DFT results

At the r2SCAN+rVV10 level, a C atom (in C8H26N4Zr; bonded to 3 H and N; one of 8 alike) of reacted Zr(NMe2)4 (turned into C8H26N4Zr (with H2 from the slab, on O)) on hydroxylated m-HfO2(001) at a bridging OH coverage of 7.6 nm⁻² (θ = 0.95 nm⁻²) (remark: other products may be lower) shows a d_min(C–H) of 1.09 Å, a maximum C–H bond length of 1.10 Å, a bonded C–N distance of 1.47 Å and a height z (z = 0 at the top heavy atom of the adsorbate-free surface) of 3.1 Å.
At the r2SCAN+rVV10 level, a C atom (in C4H10Ga; bonded to 3 H and C; one of 2 alike) of reacted GaEt3 (split into C4H10Ga (on Al and N) and C2H5 (on Al)) on clean AlN(10-10) slab (θ = 1.08 nm⁻²) (remark: other products may be lower) shows a d_min(C–H) of 1.09 Å, a maximum C–H bond length of 1.11 Å, an interatomic distance between bonded C atoms of 1.53 Å and a height z (z = 0 at the top heavy atom of the adsorbate-free surface) of 2.4 Å.
At the r2SCAN+rVV10 level, a C atom (bonded to 3 H and N; one of 2 alike) of intact adsorbed SiH3(NMe2) on Ru(0001) fully covered with fcc-site H (θ = 0.99 nm⁻²) shows a d_min(C–H) of 1.09 Å, a maximum C–H bond length of 1.10 Å, a bonded C–N distance of 1.46 Å and a height z (z = 0 at the top heavy atom of the adsorbate-free surface) of 3.4 Å.
According to r2SCAN+rVV10, a C atom (in C4H12N2Zr; bonded to 3 H and N; one of 4 alike) of the adsorbed product of the step O-H* + O-Zr(NMe2)3* → (O)2Zr(NMe2)2* + HNMe2 (earlier: Zr(NMe2)4 binds at O-H and loses NMe2 as HNMe2) on hydroxyl-terminated hexagonal La2O3(0001) with a surface OH density of 10.0 nm⁻² (θ = 0.83 nm⁻²) (remark: one of several forms of this termination; the surface is metastable, as it has a lower form; the product may have lower forms) has a d_min(C–H) of 1.10 Å, a maximum C–H bond length of 1.11 Å, a bonded C–N distance of 1.45 Å and a height z (z = 0 at the top heavy atom of the adsorbate-free surface) of 2.5 Å.
According to r2SCAN+rVV10, a C atom (bonded to 3 H and N; one of 8 alike) of intact adsorbed Zr(NMe2)4 on pristine (001) facet of C54-type TiSi2 (θ = 0.64 nm⁻²) (remark: the thin slab distorts; the surface is metastable, as it has a lower form; a bond of the surface opens) has a d_min(C–H) of 1.09 Å, a maximum C–H bond length of 1.10 Å, a bonded C–N distance of 1.48 Å and a height z (z = 0 at the top heavy atom of the adsorbate-free surface) of 3.1 Å.
At the r2SCAN+rVV10 level, a C atom (in C7H19N2Sn; bonded to 3 H and N; one of 4 alike) of the adsorbed product of the step O-H* + Sn(iPr)(NMe2)3 → O-Sn(iPr)(NMe2)2* + HNMe2 on hydroxylated wurtzite ZnO(0001), with 5.6 bridging OH per nm² (coverage 0.92 per nm²) (remark: the slab has an unscreened polarization field; the product may have lower forms) shows a d_min(C–H) of 1.09 Å, a maximum C–H bond length of 1.10 Å, a bonded C–N distance of 1.46 Å and a height z (z = 0 at the top heavy atom of the adsorbate-free surface) of 1.4 Å.
According to r2SCAN+rVV10, a C atom (bonded to 2 H, O and C; one of 4 alike) of intact adsorbed Si(OEt)4 on clean (100) facet of the cubic polymorph of TaN (distorted structure) (θ = 0.65 nm⁻²) (remark: the thin slab distorts; the surface is metastable, as it has a lower form) has a d_min(C–H) of 1.09 Å, a maximum C–H bond length of 1.10 Å, a bonded C–O distance of 1.43 Å, an interatomic distance between bonded C atoms of 1.51 Å and a height z (z = 0 at the top heavy atom of the adsorbate-free surface) of 2.5 Å.
At the r2SCAN+rVV10 level, a C atom (in a molecule with no bond to the surface; bonded to 3 H and N; one of 10 alike) of intact adsorbed Ta(NMe2)5 on α-cristobalite SiO2(101) with 4.9 single silanols per nm² (coverage 0.61 per nm²) (remark: at best metastable, as a reacted form is lower) shows a d_min(C–H) of 1.09 Å, a maximum C–H bond length of 1.10 Å, a bonded C–N distance of 1.45 Å and a height z (z = 0 at the top heavy atom of the adsorbate-free surface) of 5.7 Å.